| Crystal | Symmetry | System | Method | Remark | net magnetic moment of the simulation cell (spin only) [μB] |
|---|---|---|---|---|---|
| Al2Ir3Mn | #164 | substitutional Ge impurity at the Al site, 1 in 12 | DFT (PBEsol) | doubtful | 25.11 |